Formula & Symmetry & experiment & Method & Energy of formation [eV per atom] \\
\hline
aluminum arsenate & Pnma, orthorhombic & AlAsO4 (P3121): formation enthalpy -2.4721 eV/atom (298.15 K) & PBEsol & -2.0 \\
BaSrSnO$_4$ & I4mm, tetragonal & - & r²SCAN+rVV10 & -2.7 \\
SrAgBi & P4/nmm, tetragonal & - & r²SCAN+rVV10 & -0.7 \\
CsAg3MgTe3 & Pmm2 & - & r²SCAN+rVV10 & -0.6 \\
Na2Ba3Sc2O5Se2 & I4/mmm & - & r2SCAN & -2.8 \\
actinium oxyfluoride & R$\bar{3}$m, rhombohedral & - & r²SCAN+rVV10 & -4.2 \\
CsCu$_2$Cl$_3$ & Cmcm, orthorhombic & - & r²SCAN+rVV10 & -1.2 \\
NaTa(BO$_3$)$_2$ & R$\bar{3}$, rhombohedral & - & r2SCAN & -2.7 \\
MgHgGeS4 & I-4 & - & r2SCAN & -0.7 \\
NaYGa$_2$Br$_6$ & P2$_1$/c, monoclinic & - & r2SCAN & -1.4 \\
InTaN$_2$ & P$\bar{6}$m2, hexagonal & - & r2SCAN & -0.5 \\
La$_2$TeI$_2$ & R$\bar{3}$m, rhombohedral & - & optB86b-vdW & -1.5 \\
rhombohedral lanthanum gallate & - & - & HSE06 & -2.8 \\
TlHf5N4 & R-3m & - & r2SCAN & -1.5 \\
TbNi₄Sn & F4̄3m & - & r2SCAN & -0.3 \\
Cr2AsP & Pmma & - & r2SCAN & -0.5 \\
Li$_3$MgH$_5$ & P4/mbm, tetragonal & - & r2SCAN & -0.3 \\
K$_5$AlS$_4$ & I$\bar{4}$, tetragonal & - & r2SCAN & -1.4 \\
LiSr2Cu3Se4 & Pm & - & r²SCAN+rVV10 & -1.2 \\
RaIr$_2$Ge$_2$ & I4/mmm, tetragonal & - & r²SCAN+rVV10 & -0.6 \\
CaPb$_2$UO$_6$ & P2$_1$/c, monoclinic & - & r2SCAN & -2.5 \\
ThCBr & C2/m & - & r²SCAN+D4 & -1.3 \\
Ba$_5$CaO$_6$ & P$\bar{3}$m1, trigonal & - & r2SCAN & -2.8 \\
TlAsO$_3$ & Pbcm, orthorhombic & - & r²SCAN+rVV10 & -1.2 \\